1. gas-phase dissociative ionization e⁻ + NiMe2(cod) → NiMe2 + cod⁺ + 2 e⁻, cod: 1,5-cyclooctadiene: PBE0-D3(BJ)//ωB97X-D3(BJ) (remark: not checked against measurements; a ground state's spin is unsure) thermodynamic energy threshold E_thr at 0 K 9.77 eV
2. monoclinic zirconium oxide (P21/c, no. 14), Ni_{Zr}, charge 0, spin 1, about C1 symmetry, nucleus: Zr with 7 O at 2.05 to 2.28 Å, 3.87 Å from the atom with the most spin: HSE06 (remark: hardly checked against measurements for such a metal; a lower, rearranged state exists; the isotropic part is numerically unsure by about 3 MHz; the isotropic part lacks core polarization) isotropic component of the ⁹¹Zr hyperfine tensor 5.07 MHz
3. solid Mo(C9H14N2)(CO)5 (C9H14N2 has SMILES C=CCN1[C-]=[N+](CC=C)CC1), molecular crystal, space group P21/c, 4 formula units per primitive cell, hypothetical packing copied from the W analogue: PBE0-D4//rev-vdW-DF2 (remark: the same calculation in rev-vdW-DF2 missed its lab check on differences between like compounds; melting and decomposition are ignored; this method overstates metal-organics' vapor pressures, on average over tenfold) common logarithm of the equilibrium vapor pressure in Pa at 25 °C -0.5, common logarithm of the equilibrium vapor pressure in Pa at 50 °C 1.0, common logarithm of the equilibrium vapor pressure in Pa at 100 °C 3.4, common logarithm of the equilibrium vapor pressure in Pa at 150 °C 5.2, T_sub(P_vap = 1 Torr) 344 K
4. reaction Ru(CH2CHCHCH2)(PhEt)* + O* → Ru(CH2CHCHCH2)* + cyclo[C(CH2CH3)(O)CHCHCHCHCH]* on Ru(0001) precovered with 5.0 O per nm², 1.59 nm² cell, PhEt: ethylbenzene: r²SCAN+rVV10//rev-vdW-DF2 (remark: the same calculation in rev-vdW-DF2 missed its lab check on clean surfaces' barriers; a pose with a barely broken bond is lower; an adsorbed state may be short-lived; the barrier may be far too high, as the path may not begin at the reactant's lowest pose; the barrier may be too low, as DFT didn't follow the whole path; DFT didn't follow the whole path) transition-state energy relative to the separately adsorbed reactants 1.46 eV
5. bare Mo(110) slab, surface Mo atom (bonded to 10 Mo, and to F of the adsorbate; level with the adsorbate-free surface's top heavy atom; one of 5 alike) beside reacted SF4 (split into S (on Mo) and 4 × F (on Mo)), coverage 0.89 per nm²: RPBE ΔSCF on r²SCAN+rVV10 geometries (remark: its lab check passed, but had no case like this; other products may be lower) E_B(Mo 3d5/2) (E_F = 0, calibrated to one experimental line) 227.80 eV, E_B(Mo 3d5/2) − E_B(substrate Mo 3d5/2) -0.09 eV
6. alpha-cristobalite SiO2 (101) surface carrying 4.9 × 10¹⁴ single silanols/cm², band of the O-H stretch of hydrogen-bonded OH bonded to Si (one mode per cell) at the reacting site after the step O-HfCl3* + H2S → O-HfCl2(SH)* + HCl (earlier: HfCl4 binds at O-H and loses Cl as HCl), 1.6 nm² cell: r²SCAN+rVV10 (remark: the product may have lower forms) mean bond length ⟨r⟩ of the stretching bonds 0.980 Å, interatomic force constant along the bond axis, from the Cartesian Hessian 40.0 eV/Å², H···S hydrogen bond distance 2.23 Å
7. an O vacancy near the interface of HfO2/SiO2 on Si(001) (model 2), 2.6 Å into the amorphous SiO2 from interface 1, the upper (001) face of Si against SiO2, total charge 0, reaction: Si-Si + H2O → Si-OH + H-Si: RPBE + transition-state theory with a kT/h prefactor (remark: one path at one site in one model; may include a change elsewhere in the stack; not checked against measurements) decadic logarithm of the forward rate constant in 1/s, corrected for zero-point energy, at 125 °C 0.8, decadic logarithm of the forward rate constant in 1/s, corrected for zero-point energy, at 400 °C 6.0, log10 k_−1 (k_−1 in s⁻¹, reverse step, ZPE-corrected) at 125 °C -29.5, log10 k_−1 (k_−1 in s⁻¹, reverse step, ZPE-corrected) at 400 °C -12.0
8. wurtzite GaN (P63mc), F on N's site next to P on N's site, charge +1, spin 1/2, about C1 symmetry, nucleus: Ga with 4 N at 1.93 to 1.95 Å, 5.17 Å from the atom with the most spin: r²SCAN on HSE06 geometries (remark: this charge is never the stable one) N↑ − N↓ in the atom's Voronoi cell 0.007 electrons
9. Si(100)-(2×1), with one NH2 and one H on each dimer, and every NH2 on the same side of the row, F atom (bonded to Si of the surface; one of 2 alike) of reacted SF6 (split into F4S (with no bond to the surface) and 2 × F (on Si)), coverage 0.85 per nm²: HSE06 ΔSCF on r²SCAN+rVV10 geometries (remark: not checked against measurements; other products may be lower) F 1s XPS chemical shift referenced to the F atom bonded to S in the free SF6 molecule -5.06 eV
10. germanium, Ti_{i}, at the measured lattice, charge +1, spin 3/2, about Td symmetry, nucleus: Ge with 4 Ge at 2.43 to 2.52 Å and 1 Ti at 2.57 Å, 2.57 Å from the atom with the most spin, mean of 4 alike: r²SCAN on HSE06 geometries N↑ − N↓ in the atom's Voronoi cell 0.038 electrons
11. elementary step N(CH3)2* → CH3NCH2* + H* on the Al termination of Al3Ti(110) at 11.4 nm⁻² C precoverage, 1.4 nm² cell: r²SCAN+rVV10//rev-vdW-DF2 (remark: the same calculation in rev-vdW-DF2 missed its lab check on clean surfaces' barriers; the surface itself rearranges; an adsorbed state may be short-lived; the barrier may be too high, as the path starts above the reactants' lowest state; may include a further rebuilding of the surface) E_a from the adsorbed reactant 1.33 eV
12. Al(CH3CH(CH2)CH3)(acac) adsorbed on Al/Ru-terminated RuAl(110), acac: acetylacetonate: r²SCAN+rVV10//rev-vdW-DF2 (remark: the same calculation in rev-vdW-DF2 missed its lab check; the slab's lower magnetic state isn't used) E_f (vs. Al(s), CH4(g), H2O(g), H2(g)) 4.19 eV
13. amorphous Na2Si2O5, one N2 molecule, at one cell's bottleneck, in a ring of 4 Na, 3 Si and 7 O atoms, centred 1.28 Å from the nearest atom of the undisturbed glass, closest contact N to Na 2.48 Å: rev-vdW-DF2 on r²SCAN+rVV10 geometries (remark: not checked against measurements; a learned potential made the glass; bonds of the glass change; a lower path may be missing) energy barrier for permeation from the gas phase to the highest saddle point on the most favourable path through the glass 1.63 eV, energy barrier for diffusion along the easiest path through the glass (highest point minus lowest-energy site) 1.51 eV
14. adsorbate-free rutile-type TiO2(110), ordered monolayer of the carboxylic acid C3H6O2 (R-COOH → RCOO* + H*, R = ethyl, H* on a surface anion), 2.61 molecules per nm², 1 per cell: BEEF-vdW on rev-vdW-DF2 geometries (remark: this kind of calculation missed its lab check; sensitive to the slab's thickness; such changes were mostly too negative) work function change upon coating (vacuum level shift, no band bending) -1.53 eV
15. Si(NH2)2(OH)-NHSiH3 + H3O⁺ acid hydrolysis reaction in water (Si–N cleavage, silicon nitride cluster model), 6 further explicit waters, etchant at 1 mol/L, associative path: LC-ωPBE-D3(BJ)/SMD//B3LYP-D4 (remark: this method missed its lab check) ΔG for forming the fourth intermediate, an adduct, from the isolated reactants at 25 °C -28.4 kJ/mol, Gibbs free energy of TS5 (H transfer) relative to the separated reactants at 25 °C -13.3 kJ/mol, ΔG(INT5, adduct) at 25 °C relative to separated reactants -28.9 kJ/mol, G_rel of the 6th TS (Si–N bond scission, T = 25 °C, zero at separated reactants) -12.4 kJ/mol, Gibbs energy ΔG of the post-reactive complex relative to the reactants at infinite separation (25 °C) -107.1 kJ/mol
16. β-Si3N4(0001) terminated with 6.0 NH2 and 6.0 NH groups per nm², reaction Al-N-H* + AlCl3 → Al-N-AlCl2* + HCl (next cycle's ligand exchange; following N-H* + AlMe3 → N-AlMe2* + CH4 and then N-AlMe2* + NH3 → N-AlMe(NH2)* + CH4 and then N-AlMe(NH2)* + NH3 → N-Al(NH2)2* + CH4; the grafted Al is bonded to one N and two NH2 of the surface), 1.50 nm² cell: rev-vdW-DF2//r²SCAN+rVV10 (remark: r2SCAN+rVV10 missed its lab check on barriers) activation energy from the adsorbed state 0.83 eV, relative energy of the TS (separated reactants = 0) -1.76 eV, reverse barrier from an intermediate 0.19 eV, overall activation energy (maximum energy increase from any state to any later state, including desorption) 1.67 eV
17. hydrolytic cleavage of the Si–O bond in aqueous Si(OH)3-OH, 6 further explicit waters, in pure water, associative path: ωB97M-V/C-PCM//B3LYP-D4 (remark: this method missed its lab check) Gibbs free energy of association of the separated reactants into the reactant complex at 25 °C 3.5 kJ/mol, relative Gibbs energy of intermediate 1 (adduct, 25 °C, separated reactants = 0) 80.9 kJ/mol, free energy of the second transition state (2 hydrogen transfers) with respect to the isolated reactants at 25 °C 87.0 kJ/mol, G(INT2, adduct) − G(separated reactants) at 25 °C 57.4 kJ/mol, Gibbs free energy of TS3 (Si-O bond cleavage) relative to the separated reactants at 25 °C 56.2 kJ/mol, Gibbs energy ΔG of the post-reactive complex relative to the reactants at infinite separation (25 °C) 8.7 kJ/mol
18. cubic Y2O3 (Ia-3), Hf on Y's site next to Hf on Y's site, charge 0, on the Y site with 6 O at 2.25 to 2.33 Å: r²SCAN Bader charge of one O atom 3.9 Å from the defect center -1.43 e, Bader charge of one O atom 4.2 Å from the defect center -1.43 e, Bader charge of one O atom 4.3 Å from the defect center -1.45 e, Bader charge of one Y atom 5.0 Å from the defect center 2.20 e, Bader charge of one Y atom 5.7 Å from the defect center 2.10 e
19. wurtzite AlN (P63mc), Ge on Al's site next to Sc on Al's site, charge 0, spin 1/2, about C1 symmetry, nucleus: Al with 4 N at 1.88 to 1.89 Å, 3.17 Å from the atom with the most spin: HSE06 (remark: this charge is never the stable one) ²⁷Al C_Q 1.70 MHz, EFG asymmetry parameter η 0.32, N↑ − N↓ in the atom's Voronoi cell 0.013 electrons, s-orbital spin population in the atom's PAW sphere 0.003 electrons, p-projected spin magnetization within the atom's PAW sphere 0.004 electrons, d contribution to the site's PAW-sphere spin magnetisation 0.001 electrons
20. second transition state in the aqueous cleavage of the Si-N bond of SiCl(OH)2-NHSiH3 (a cluster model of nitride with leftover Cl) by water (helped by NH3), 3 further explicit waters, etchant at 1 mol/L, associative path; at this point: H transfer: ωB97M-V/SMD//B3LYP-D4 Wiberg bond index of the Si–N bond to the leaving group 0.52, charge of the central Si in Knizia's intrinsic atomic orbital scheme 1.69 e, leaving-nitrogen IAO charge -1.04 e
21. monoclinic hafnium dioxide, Sr_{Hf}-Va_{O} pair, on the O site with 3 Hf neighbours at a mean 2.08 Å, net spin 0 μB at charge +2 and 1 μB at charge +1, in a metastable form at charge +1: HISS (remark: one charge is never the lowest (negative U); such barriers missed their lab check, and real ones can be far lower) Marcus-theory energy barrier to electron capture, initial charge +2 0.09 eV
22. adsorbate-free Au(111) surface, ordered monolayer of the alcohol C4H10O (R-OH → RO* + ½ H2, R = butyl), 3.92 molecules per nm², 2 per cell: rev-vdW-DF2 (remark: this kind of calculation missed its lab check; such changes were mostly too negative; without the herringbone reconstruction) work function shift relative to the uncoated surface -1.02 eV
23. ordered ZnSe0.25S0.75 (P-43m, no. 215), W_{Zn}, an ordered alloy: DD-RSH-CAM emission bandwidth at 300 K for electron capture by a center of charge +2 0.39 eV
24. gallium(III) phosphide, Zr_{Ga}, in its lowest form at each charge: DD-r²SCAN (remark: not checked against measurements) relaxation volume in charge state 0 13.2 Å³, lower bound over defect orientations of the formation energy change per unit tensile biaxial strain in the (001) plane, defect charge 0 -102 meV/%, largest (most positive or least negative) strain derivative of the formation energy among defect orientations, (001) biaxial tension, q = 0 -53 meV/%, lowest slope of formation energy vs. tensile strain among defect orientations, uniaxial stress along [110], charge 0 -50 meV/%, rate of change of the formation energy with uniaxial-stress tensile strain along [110], q = 0, highest value over orientations -26 meV/%
25. θ-aluminium oxide, N_{O}-Va_{Al} pair, charge -1, spin 1/2, on the Al site with 4 O at a mean 1.77 Å and the O site with 3 Al at a mean 1.79 Å, about C1 symmetry, nucleus: Al with 5 O at 1.79 to 2.06 Å, part of the defect, 4.82 Å from the atom with the most spin: r²SCAN on HSE06 geometries (remark: this charge is never the stable one) ²⁷Al C_Q -12.9 MHz, N↑ − N↓ in the atom's Voronoi cell 0.000 electrons
26. gallium(III) arsenide, Ga_{As}-H_{i} pair, charge -1: r²SCAN (remark: such values missed their lab check, which had only other elements; one k-point can split like atoms by about 0.3 eV) initial-state ΔBE(Ga 2p) vs. defect-free crystal (single atom at r = 0.8 Å from defect center) -1.87 eV, initial-state ΔBE(Ga 2p) vs. defect-free crystal (single atom at r = 2.3 Å from defect center) -0.39 eV, initial-state ΔBE(Ga 2p) vs. defect-free crystal (single atom at r = 2.4 Å from defect center) -0.93 eV, initial-state chemical shift of the Ga 2p binding energy with respect to the defect-free host, averaged over 2 atoms located 2.8 Å from the center of the defect -0.91 eV, initial-state chemical shift of the Ga 2p binding energy with respect to the defect-free host, averaged over 2 atoms located 4.2 Å from the center of the defect -0.15 eV
27. OH⁻ attack on Si(SiH3)3–F (molecular model of silicon after a halogen etch) in water with rupture of the Si–F bond, 6 further explicit waters, etchant at 1 mol/L, associative path: ωB97M-V/SMD//B3LYP-D4 (remark: this method missed its lab check) Δ‡G at 25 °C (greatest increase from the reactants or any preceding local minimum) 7.6 kJ/mol, log10 of the Eyring rate constant per bond (s⁻¹) at 25 °C and 1 M etchant 11.5
28. polar orthorhombic (Pca21) HfO2 with Mg on 3.12% of the cation sites and W on 3.12% of the cation sites, stress-free, one quasi-random Hf30MgWO64 cell: PBEsol (remark: not checked against measurements) ε_∞ (mean) 5.19
29. lanthanum-doped tetragonal Hf0.25Zr0.75O2 (space group P42/nmc) with La on 6.25% of its cation sites and compensating vacancies on 1.56% of its O sites, stress-free, one quasi-random Zr23Hf7La2O63 cell: r²SCAN+rVV10 volume per cation site 34.12 Å³
30. In-Ga-Zn oxide (amorphous, 2:1:2 metal atomic ratio), Zn atom (bonded to 4 O; to 5 O without the defect; 3.62 Å from the defect) at an O vacancy (charge +2; the missing O was bonded to 2 In and 1 Zn; nearest metals In at 1.7 Å, In at 2.4 Å, Zn at 2.8 Å, Ga at 3.1 Å and Zn at 3.5 Å): r²SCAN (remark: such values missed their lab check; a learned potential made the glass) C_Q(⁶⁷Zn) -21.3 MHz, EFG asymmetry parameter η 0.87
31. HCO adsorbed on Ir(211) precovered with 1.8 CH2CHCH2 per nm², 1.09 nm² cell: rev-vdW-DF2 (remark: this method missed its lab check on clean surfaces) reaction energy to form it from the gases CH4, H2O and H2 0.70 eV, shift in adsorption energy vs. the clean surface (positive if weaker) 0.05 eV
32. boron nitride (F-43m, no. 216), N_{B}, net spin 0 μB at charge +2 and 1 μB at charge +1: HISS (remark: such values missed their lab check) vertical luminescence energy for conduction-band electron capture, initial defect charge +2 1.34 eV, vertical optical transition energy for electron ionization at q = +1 6.55 eV, vertical transition energy for radiative hole capture, initial charge state +1 0.11 eV, Franck-Condon photoionization energy for hole release from charge +2 5.31 eV